DFT results

Within PBE0-D3(BJ)//ωB97X-D3(BJ), gaseous TaO(NH2)3 (name: triamidooxotantalum) (remark: not checked against measurements; the ion is at best metastable) is found to have a VDE of the anion of 0.78 eV.
V_O with added H near the a-HfO2/a-InGaZn4O7 interface (1.8 angstroms inside the InGaZn4O7 (amorphous) from interface 1) was studied in r2SCAN (remark: one site in one model; shallow levels aren't counted; the passivant doesn't stay bonded at the defect), where its charge state stable throughout the band gap of amorphous InGaZn4O7 equals 3 e.